Computed values

Crystal	Symmetry	Case	Functional	Remark	Result
nickel monosilicide (NiSi)	Pnma	Ti randomly substituted for Ni, Ni-site fraction 12%, overall site fraction 6.2/100	DFT (PBEsol)	a cell changed shape, which a film might not allow	shortest distance from Ti to the nearest Ti 2.52 Å; shortest distance from Ti to the nearest Ni 2.53 Å; shortest distance from Ti to the nearest Si 2.38 Å; shortest distance from Ni to the nearest Ni 2.46 Å; shortest distance from Ni to the nearest Si 2.21 Å; shortest distance from Si to the nearest Si 2.38 Å
titanium trialuminide (Al3Ti)	I4/mmm	disorder due to antisite defects, D0₂₂, order parameter η = 0.00, η = 1 for full order and 0 for a random solution, moments initially aligned	DFT (PBEsol)	a cell changed shape, which a film might not allow; relaxed without spin	shortest distance from Ti to the nearest Ti 2.72 Å; shortest distance from Ti to the nearest Al 2.69 Å; shortest distance from Al to the nearest Al 2.69 Å